C11H9N3O2 (P21) / r2SCAN+rVV10 / electron band mass 17.00 m₀